DFT results

Y2GeSe4 (Fd-3m) was studied in r2SCAN+rVV10, where its magnetic moment equals 0.0 Bohr magnetons per atom.

Within r2SCAN+rVV10, a neutral indium vacancy in Y2InSe (Cmcm, #63) is found to have a total magnetic moment change ΔM upon vacancy formation of 0.00 μ_B.